According to r2SCAN+rVV10, wz-ZnO with Hf and compensating vacancies on 2.08% and 2.08% of the cation lattice sites, respectively (zero pressure, single Zn<sub>46</sub>HfO<sub>48</sub> SQS realization, uniform (no nucleation or domain walls) switching through the layered hexagonal structure) has a transition-state volume per cation of 22.56 Å3, an axial ratio c/a at the transition state of 1.318 and a calculated bandgap energy (at the transition state) of 1.5 eV.

According to r2SCAN+rVV10, N<sub>2</sub>H<sub>4</sub> adsorbate on a fluorinated m-ZrO<sub>2</sub>(-111) slab, 18.0 F atoms/nm² (molecular adsorbate, areal density 0.75 nm⁻²) (remark: the surface is metastable, as it has a lower form; a bond of the surface opens) has a surface preparation energy (distortion to the adsorption geometry) of 0.56 eV, a molecular deformation energy on adsorption of 0.16 eV, an adsorbate-surface interaction energy E<sub>int</sub> at the adsorbed geometry of -2.24 eV, a nonlocal vdW term of the adsorption energy of -0.25 eV, an adsorption-induced change in zero-point energy of 0.11 eV and a highest normal-mode wavenumber of the adsorbate in the harmonic approximation of 3549 cm-1.

At the DD-PBE0 on HSE06 geometries level, a defect pair of Mg replacing B and O replacing N in h-BN (at the measured lattice, charge +1, spin 1/2, about Cs symmetry, nucleus: B with 3 N at 1.43 to 1.47 Å, 1.43 Å from the atom with the most spin, mean of 2 alike) shows a ¹¹B Fermi contact term A<sub>iso</sub> of -2.32 MHz, a ¹¹B anisotropic hyperfine constant b (A∥ = a + 2b) of 4.50 MHz, an e²qQ/h for ¹¹B of 3.64 MHz and a net spin within the atom's Voronoi cell of 0.010 electrons.

At the RPBE level, interfacial Pt in the Mo(110)/Si<sub>3</sub>N<sub>4</sub>(0001) coincidence interface (beta polymorph of Si<sub>3</sub>N<sub>4</sub>) (one solute atom per 1.05 nm², with Si<sub>3</sub>N<sub>4</sub> strained 3.6% and 1.5% to fit a 15:2 surface-cell match at 19.5° rotation) (remark: the same calculation in r2SCAN missed its lab check; an idealized interface, with no sites tried inside the Si3N4; the fracture surfaces are metastable; the parted face has a broken bond, near which the guest sits; includes a transfer of charge that parted faces wouldn't have) shows a Rice-Wang embrittlement energy per solute atom, signed negative for embrittlers and positive for cohesion enhancers, solute ending up on the Si<sub>3</sub>N<sub>4</sub> fracture surface of 1.02 eV.

According to LAK on r2SCAN geometries, an In atom (neighbours O at 2.05, 2.06, 2.12, 2.22 and 2.22 Å; nearest metal Zn at 3.11 Å; 2.44 Å from the defect) at an O vacancy with one H 2.8 Å away (charge 0; as H on metal; the missing O was bonded to 2 In and 1 Ga; the metals nearest to the vacant site are Ga at 1.8 Å, Ga at 2.3 Å, In at 2.4 Å, Zn at 2.5 Å and In at 2.9 Å) in amorphous In-Ga-Zn oxide (In:Ga:Zn = 4:2:3) (remark: a learned potential made the glass; it may ionize in a larger cell; this form is never the stable one in HSE06) has a s-orbital spin population in the atom's PAW sphere of -0.002 electrons, an atomic p spin population (PAW sphere) of -0.002 electrons and a local d spin magnetization in the PAW sphere of 0.001 electrons.

According to transition-state theory on RPBE//r2SCAN+rVV10, the reaction F* + H* → HF(g) (recombinative desorption) at neighbouring atoms of two dimers in one row (Ge-F and Ge-H) on Ge(001)-(2×1), bare except at the reaction site (2.56 nm² simulation cell) (remark: r2SCAN+rVV10 missed its lab check on barriers) has a log10 of the rate constant in s⁻¹ at 300 °C of 0.6, a log10 of the rate constant in s⁻¹ at 400 °C of 2.5 and a log10 of the rate constant in s⁻¹ at 500 °C of 3.8.

According to rev-vdW-DF2, the band of the C-C stretch of CH3 bonded to C (mixed with the rock of CH3 bonded to C; skeletal bend at C bonded to three C and N; the highest in wavenumber of 3 such; 2 modes per cell) at the reacting site before the step O-H* + O-SiH2(NHtBu)* → (O)2SiH2* + tBuNH2 (earlier: SiH2(NHtBu)2 binds at O-H and loses NHtBu as tBuNH2) on a-InGaZnO<sub>4</sub> (6.9 OH/nm²) (slab model with a cell area of 1.2 nm²) (remark: such values missed their lab check in r2SCAN+rVV10; one small patch, and a learned potential made the glass) has a harmonic freq. (intensity-weighted avg.) of 1211 cm-1.

At the DFT-r2SCAN level, an O atom (bonded to 4 Zn; 3.91 Å from the defect) at interstitial H (charge +1; as a hydroxyl; nearest metals Zn at 2.3 Å, Zn at 2.4 Å, Zn at 2.5 Å, Zn at 2.8 Å and In at 3.3 Å) in amorphous In-Zn oxide (In:Zn = 1:3) (remark: such values missed their lab check; a learned potential made the glass; includes a lasting rearrangement of the glass) shows a ¹⁷O quadrupolar coupling constant C_Q of 2.37 MHz and a quadrupole asymmetry parameter η of 0.18.

According to PBEsol ΔSCF on r2SCAN geometries, a defect pair of N replacing O and Sr replacing Hf in HfZrO<sub>4</sub> in Pc, no. 7 (polar orthorhombic phase, Hf and Zr in alternate (001) planes, charge -1, on the O site with 2 Hf at 2.12 to 2.24 Å and 2 Zr at 2.15 to 2.26 Å, atom: Hf with 6 O at 2.00 to 2.25 Å and 1 N at 2.12 Å, 2.1 Å from the defect) (remark: such values missed their lab check, which had only other elements; the frozen core may make Hf's shifts 10 to 20% too large) has a Hf 4f BE shift vs. pristine crystal of -0.45 eV.

At the DD-PBE0 on HSE06 geometries level, a defect pair of La replacing Hf and a Li interstitial in monoclinic HfO<sub>2</sub> (charge +2, spin 1, about C1 symmetry, nucleus: Hf with 7 O at 2.04 to 2.20 Å and 1 Li at 2.51 Å, 2.08 Å from the atom with the most spin) shows a net spin within the atom's Voronoi cell of -0.019 electrons.

According to rev-vdW-DF2, AlH(CH3) adsorbed on Al/Ir-terminated IrAl(110) precovered with 2.9 PF3 per nm² (1.02 nm² cell) (remark: this method missed its lab check on clean surfaces; a bond is so stretched that an adsorbate may be little more than its pieces) has a ΔE<sub>f</sub> vs. Al(s) and CH<sub>4</sub>(g) of -1.66 eV and a change in adsorption energy relative to the clean surface (positive = weaker binding) of 0.17 eV.

According to RPBE ΔSCF on r2SCAN+rVV10 geometries, an Al atom (bonded to C and 2 Cl, and to 3 Cu of the surface) of intact adsorbed AlMeCl2 on adsorbate-free Cu (111) facet (surface coverage 1.14 nm⁻²) (remark: not checked against measurements) has a core-level Al 2p3/2 binding-energy shift (relative to Al bonded to C and 2 Cl in gaseous AlMeCl2, after adding the adsorbate-free surface's work function) of -3.43 eV.

According to DFT-r2SCAN, an O atom (bonded to 3 In and 1 Zn at 2.09 to 2.14 Å) in amorphous In-Zn oxide (In:Zn = 5:1) (defect-free, quenched sample 3) (remark: such values missed their lab check; a learned potential made the glass) has a ¹⁷O quadrupolar coupling constant C_Q of 1.74 MHz and a quadrupole asymmetry parameter η of 0.42.

At the RPBE on r2SCAN geometries level, W migration by the vacancy mechanism in TiAl3 in I4/mmm (starting from W on Al's site and a vacancy of Al, whose lowest pair has W moved to Ti's site) (remark: not checked against measurements; a lower, disordered structure isn't counted; the host rearranges differently round the pair and the lone vacancy) shows an E<sub>b</sub>(solute–vacancy), with E<sub>b</sub> > 0 for attraction of 0.57 eV.

According to DFT-HSE06, an interstitial N2 molecule in amorphous In-Ga-Zn oxide (In:Ga:Zn = 5:1:6) (mean over sites beside voids) (remark: a learned potential made the glass; not checked against measurements; a lower hop is often missed; one hop doesn't show how mobile it is) has a barrier height of the easiest single hop of N<sub>2</sub> to a new site, charge state 0 of 1.74 eV.

At the r2SCAN on HSE06 geometries level, Pd replacing Ti in rutile (TiO<sub>2</sub>) (charge -2, spin 1, about D2h symmetry, nucleus: Ti with 6 O at 1.86 to 2.03 Å, 3.53 Å from the atom with the most spin, mean of 4 alike) shows a net spin within the atom's Voronoi cell of 0.028 electrons.